Task: estimate the r2SCAN result for the TmRuB2(100) surface [#62] (terminated by Tm over 2 B).
Answer: specific surface energy 2.56 J/m^2